Computed values

crystal; symmetry; system; theory; remark; result; lab value
chalcopyrite zinc tin diarsenide; #122; substitutional Zr on the Sn site, 1 in 8; hybrid DFT (HSE06); -; "calculated width of the largest electronic gap close to EF 1.010 eV; calculated ε(lowest unoccupied) − ε(highest occupied) 1.010 eV"; undoped ZnSnAs2 (I-42d): band gap = 0.67 eV
Ru2IrO6(0001) surface; #164; 8.2 Å film; DFT-PBEsol; -; E_surf 1.23 J/m^2; -
PdPtGe; I-4m2; (100) surface, 4.0 Å film; r2SCAN+SOC; -; vacuum work function 5.00 eV; -
Y4AlCl5; C2/m; -; DFT (r2SCAN); -; "lattice parameter a 17.82 angstrom; b 3.841 angstrom; lattice constant c 8.314 angstrom; ρ 3.358 g/cm³; average nearest-neighbour interatomic distance 2.771 angstrom; angle between the a and c axes of the conventional cell 103.2 degrees"; -
TiNb3; #225; -; r2SCAN+SOC; -; average volume per atom 17.7 Å^3/atom; -
Ga2AlAsSb2; #6; -; DFT (r2SCAN); -; "lattice parameter a 7.344 angstrom; b 4.238 angstrom; lattice constant c 10.36 angstrom"; -
IrNi5Zn4(110) surface; #123; 5.6 Å film; DFT (r2SCAN); -; E_surf 2.06 J/m^2; -
Ca2AlNbO6(010) surface; #14; 5.4 Å film; hybrid DFT (HSE06); -; calculated direct band gap 4.716 eV; -
CuAl2-type Ta2Ni; #140; substitutional Pt on the Ni site, 1 in 8; DFT (r2SCAN); -; "lattice parameter a 6.228 angstrom; lattice constant c 4.877 angstrom; average bond length at the dopant site (10 nearest neighbors) 2.657 angstrom; relative variation of the volume per atom 1.755 %"; -
D019 Fe3Ge; P63/mmc; Al substituting for Fe, 1 in 18; hybrid DFT (HSE06); doubtful: the cells may differ in a second way, such as a distortion that only some of them made, so their differences needn't come from the stated change; "DOS within ~0.4 eV of EF 0.286 states/eV per atom; degree of spin polarisation around EF -25.06 %; net spin magnetic moment per cell 49.16 μ_B; highest spin moment of any atom 3.083 μ_B"; -
Cu2CdSiSe2Te2; C2; Bi substituting for Si, 1 in 5; WC; doubtful: the moment doesn't fit the electron count, so bands are partly filled on this k-mesh; "net spin magnetic moment per cell 0.661 μ_B; highest spin moment of any atom 0.049 μ_B"; -
ordered Hf0.5Ti0.5VSe4; #12; nanosheet, 2 layers; vdW-DF-cx; -; magnetic moment 0.19 μB per atom; -